First-principles data

r2SCAN+rVV10 predicts that one CO molecule in amorphous SiC:H with a hydrogen content of 42 at.% (simulation cell Si₄₀C₄₄H₆₀) (at one supercell's bottleneck, with a closest O–H contact of 2.02 Å and its centre 1.62 Å from the nearest atom of the empty host) (remark: the glass is a bond-switching model; for the intact gas, which may also react with the glass) has a length of the hop over the barrier of 4.3 Å, a largest net move of an atom of the glass in the hop over the barrier of 0.5 Å, a barrier of that single hop from its shallower side (at coarser settings) of 0.38 eV and a barrier of that single hop from its deeper side (at coarser settings) of 0.60 eV.
r2SCAN+rVV10 gives one CH4 molecule in normal-density amorphous SiO₂ generated by bond switching (bottleneck of one cell, ring = 7 Si + 7 O, d(bottleneck center–nearest atom) = 2.23 Å in the unperturbed host, guest–host d_min = 1.95 Å for H···O) (remark: the glass is a bond-switching model) a length of the hop over the barrier of 3.8 Å, a largest net move of an atom of the glass in the hop over the barrier of 0.4 Å, a barrier of that single hop from its shallower side (at coarser settings) of 0.79 eV and a barrier of that single hop from its deeper side (at coarser settings) of 0.81 eV.
r2SCAN+rVV10 gives one Ar atom in phosphosilicate glass (PSG) with P:Si = 1:8 (Si₃₂P₄O₇₄ model) (bottleneck of one cell, ring = 11 Si + 1 P + 12 O, d(bottleneck center–nearest atom) = 2.11 Å in the unperturbed host, guest–host d_min = 2.59 Å for Ar···O) (remark: the glass is a bond-switching model) a length of the hop over the barrier of 6.9 Å, a largest net move of an atom of the glass in the hop over the barrier of 0.1 Å, a barrier of that single hop from its shallower side (at coarser settings) of 1.23 eV and a barrier of that single hop from its deeper side (at coarser settings) of 1.32 eV.